When Cl on N's site in wurtzite GaN in P63mc (charge +2, atom: Ga with 3 N at 1.88 to 1.89 Å and 1 Cl at 2.37 Å, 2.4 Å from the defect) is calculated with PBEsol ΔSCF on r2SCAN geometries (remark: such values missed their lab check, which had only other elements), the core-level Ga 2p binding-energy shift (relative to the perfect crystal) is 1.43 eV.